Computed values

r²SCAN+rVV10 predicts that the 121Sb nuclear gamma resonance (NGR) spectrum of La6Sb2SnTe3 (space group C2/m) has an antimony isomer shift referenced to InSb of 1.19 mm/s, a Sb Mössbauer quadrupole coupling constant e²qQ of -0.80 mm/s, an electric field gradient Vzz at Sb of 1.82 ×10²¹ V/m² and a η of the EFG at Sb of 0.32.
DFT-r2SCAN gives the 121Sb Mössbauer spectrum of Ti8AlSb2 (space group C2/m) an antimony isomer shift referenced to InSb of 1.89 mm/s, a Sb Mössbauer quadrupole coupling constant e²qQ of -2.63 mm/s, an electric field gradient Vzz at Sb of 6.01 ×10²¹ V/m² and a η of the EFG at Sb of 0.20.
r²SCAN+rVV10 gives the 121Sb nuclear gamma resonance (NGR) spectrum of K8Sb2Se (space group Immm) an antimony isomer shift referenced to InSb of 1.18 mm/s, a Sb Mössbauer quadrupole coupling constant e²qQ of 2.68 mm/s, an electric field gradient Vzz at Sb of -6.11 ×10²¹ V/m² and a η of the EFG at Sb of 0.16.
r²SCAN+rVV10 gives the 121Sb nuclear gamma resonance (NGR) spectrum of Na3Sb2Te6Y (space group C2/m) an antimony isomer shift referenced to InSb of -7.18 mm/s, a Sb Mössbauer quadrupole coupling constant e²qQ of 0.30 mm/s, an electric field gradient Vzz at Sb of -0.69 ×10²¹ V/m² and a η of the EFG at Sb of 0.03.
r²SCAN+rVV10 gives the 121Sb Mössbauer spectrum of stibioclaudetite (SbAsO3) (space group P21/c) an antimony isomer shift referenced to InSb of -4.26 mm/s, a Sb Mössbauer quadrupole coupling constant e²qQ of 16.87 mm/s, an electric field gradient Vzz at Sb of -38.5 ×10²¹ V/m² and a η of the EFG at Sb of 0.23.
DFT-r2SCAN gives the 121Sb nuclear gamma resonance (NGR) spectrum of FeSb2Ti4 (space group I4/mcm) an antimony isomer shift referenced to InSb of 1.12 mm/s, a Sb Mössbauer quadrupole coupling constant e²qQ of -2.26 mm/s, an electric field gradient Vzz at Sb of 5.16 ×10²¹ V/m² and a η of the EFG at Sb of 0.26.
DFT-r2SCAN gives the 121Sb nuclear gamma resonance (NGR) spectrum of Au5Sb (space group Cmmm) an antimony isomer shift referenced to InSb of -3.70 mm/s, a Sb Mössbauer quadrupole coupling constant e²qQ of -2.26 mm/s, an electric field gradient Vzz at Sb of 5.16 ×10²¹ V/m² and a η of the EFG at Sb of 0.02.
r²SCAN+rVV10 predicts that the 121Sb nuclear gamma resonance (NGR) spectrum of Au2BaSbSn (space group I-4m2) has an antimony isomer shift referenced to InSb of -1.31 mm/s, a Sb Mössbauer quadrupole coupling constant e²qQ of 6.61 mm/s, an electric field gradient Vzz at Sb of -15.1 ×10²¹ V/m² and a η of the EFG at Sb of 0.00.
r²SCAN+rVV10 gives the 121Sb nuclear gamma resonance (NGR) spectrum of CsKRbSb (space group P-3m1) an antimony isomer shift referenced to InSb of 0.87 mm/s, a Sb Mössbauer quadrupole coupling constant e²qQ of -0.86 mm/s, an electric field gradient Vzz at Sb of 1.95 ×10²¹ V/m² and a η of the EFG at Sb of 0.00.
DFT-r2SCAN gives the 121Sb nuclear gamma resonance (NGR) spectrum of GaPd6Sb2 (space group P-62m) an antimony isomer shift referenced to InSb of 1.08 mm/s, a Sb Mössbauer quadrupole coupling constant e²qQ of -6.20 mm/s, an electric field gradient Vzz at Sb of 14.1 ×10²¹ V/m² and a η of the EFG at Sb of 0.00.
DFT-r2SCAN predicts that the 121Sb nuclear gamma resonance (NGR) spectrum of NiPt5Sb (space group P4/mmm) has an antimony isomer shift referenced to InSb of 2.35 mm/s, a Sb Mössbauer quadrupole coupling constant e²qQ of 2.75 mm/s, an electric field gradient Vzz at Sb of -6.28 ×10²¹ V/m² and a η of the EFG at Sb of 0.05.
DFT-r2SCAN gives the 121Sb nuclear gamma resonance (NGR) spectrum of Ni2SbY (space group P63/mmc) an antimony isomer shift referenced to InSb of 2.96 mm/s, a Sb Mössbauer quadrupole coupling constant e²qQ of -1.74 mm/s, an electric field gradient Vzz at Sb of 3.97 ×10²¹ V/m² and a η of the EFG at Sb of 0.00.
r²SCAN+rVV10 predicts that the 121Sb nuclear gamma resonance (NGR) spectrum of Ba2Bi4Sb (space group I4/mmm) has an antimony isomer shift referenced to InSb of -2.52 mm/s, a Sb Mössbauer quadrupole coupling constant e²qQ of -13.36 mm/s, an electric field gradient Vzz at Sb of 30.5 ×10²¹ V/m² and a η of the EFG at Sb of 0.00.
r²SCAN+rVV10 predicts that the 121Sb nuclear gamma resonance (NGR) spectrum of Bi2Eu3Na3Sb (space group P-62m) has an antimony isomer shift referenced to InSb of 1.35 mm/s, a Sb Mössbauer quadrupole coupling constant e²qQ of 3.05 mm/s, an electric field gradient Vzz at Sb of -6.96 ×10²¹ V/m² and a η of the EFG at Sb of 0.00.
DFT-r2SCAN predicts that the 121Sb nuclear gamma resonance (NGR) spectrum of Au3Sb2Zn (space group I4/mmm) has an antimony isomer shift referenced to InSb of -1.57 mm/s, a Sb Mössbauer quadrupole coupling constant e²qQ of 1.69 mm/s, an electric field gradient Vzz at Sb of -3.86 ×10²¹ V/m² and a η of the EFG at Sb of 0.00.
DFT-r2SCAN predicts that the 121Sb nuclear gamma resonance (NGR) spectrum of IrSbV6 (space group Pm-3) has an antimony isomer shift referenced to InSb of 3.28 mm/s and a Sb Mössbauer quadrupole coupling constant e²qQ of 0.00 mm/s.
DFT-r2SCAN gives the 121Sb nuclear gamma resonance (NGR) spectrum of IrO6PdSb (space group P-31c) an antimony isomer shift referenced to InSb of 5.71 mm/s, a Sb Mössbauer quadrupole coupling constant e²qQ of -2.61 mm/s, an electric field gradient Vzz at Sb of 5.95 ×10²¹ V/m² and a η of the EFG at Sb of 0.00.
DFT-r2SCAN predicts that the 121Sb nuclear gamma resonance (NGR) spectrum of CaLaPd5Sb2 (space group P4/mmm) has an antimony isomer shift referenced to InSb of 1.94 mm/s, a Sb Mössbauer quadrupole coupling constant e²qQ of -9.32 mm/s, an electric field gradient Vzz at Sb of 21.3 ×10²¹ V/m² and a η of the EFG at Sb of 0.00.
DFT-r2SCAN gives the 121Sb nuclear gamma resonance (NGR) spectrum of CrO6SbZn2 (space group P21/m) an antimony isomer shift referenced to InSb of 7.87 mm/s, a Sb Mössbauer quadrupole coupling constant e²qQ of -7.13 mm/s, an electric field gradient Vzz at Sb of 16.3 ×10²¹ V/m² and a η of the EFG at Sb of 0.11.
r²SCAN+rVV10 predicts that the 121Sb Mössbauer spectrum of La4SbPSe2 (space group P2/m) has an antimony isomer shift referenced to InSb of 1.15 mm/s, a Sb Mössbauer quadrupole coupling constant e²qQ of -0.65 mm/s, an electric field gradient Vzz at Sb of 1.48 ×10²¹ V/m² and a η of the EFG at Sb of 0.36.
r²SCAN+rVV10 predicts that the 121Sb Mössbauer spectrum of Y2BiSb (space group I41/amd) has an antimony isomer shift referenced to InSb of 1.49 mm/s, a Sb Mössbauer quadrupole coupling constant e²qQ of 0.51 mm/s, an electric field gradient Vzz at Sb of -1.16 ×10²¹ V/m² and a η of the EFG at Sb of 0.00.
DFT-r2SCAN predicts that the 121Sb nuclear gamma resonance (NGR) spectrum of double perovskite Ba2ErO6Sb has an antimony isomer shift referenced to InSb of 8.43 mm/s and a Sb Mössbauer quadrupole coupling constant e²qQ of 0.00 mm/s.
r²SCAN+rVV10 gives the 121Sb nuclear gamma resonance (NGR) spectrum of Cl6KRb2Sb (space group P21/c) an antimony isomer shift referenced to InSb of -10.89 mm/s, a Sb Mössbauer quadrupole coupling constant e²qQ of -0.45 mm/s, an electric field gradient Vzz at Sb of 1.02 ×10²¹ V/m² and a η of the EFG at Sb of 0.71.
DFT-r2SCAN gives the 121Sb Mössbauer spectrum of RhSbS (space group P213) an antimony isomer shift referenced to InSb of -0.39 mm/s, a Sb Mössbauer quadrupole coupling constant e²qQ of -17.26 mm/s, an electric field gradient Vzz at Sb of 39.4 ×10²¹ V/m² and a η of the EFG at Sb of 0.00.